DFT results

RhPtZnAl in F-43m | r²SCAN | formation energy from the elements: -0.86 eV per atom
Ba3CoMn2O9 in C2/m | r2SCAN+U | Vzz at the Co nucleus: -13.4 ×10²¹ V/m² | EFG asymmetry parameter η at the Co site: 0.63 | unsigned quadrupole coupling constant (QCC) of Co: 136 MHz | highest NQR transition frequency for Co: 28.0 MHz | Vzz at the Mn nucleus: -0.52 ×10²¹ V/m² | EFG asymmetry parameter η at the Mn site: 0.43
BiHfTaO6 in P-31c | r²SCAN | unsigned quadrupole coupling constant (QCC) of Hf: 790 MHz | highest NQR transition frequency for Hf: 169 MHz | Vzz at the Ta nucleus: 8.31 ×10²¹ V/m² | EFG asymmetry parameter η at the Ta site: 0.00 | unsigned quadrupole coupling constant (QCC) of Ta: 637 MHz | highest NQR transition frequency for Ta: 136 MHz
Ti2FePdBi2 in I-42d | r²SCAN | Ti-site μ_spin magnitude (incl. SOC): 0.81 Bohr magnetons | Fe-site μ_spin magnitude (incl. SOC): 1.98 Bohr magnetons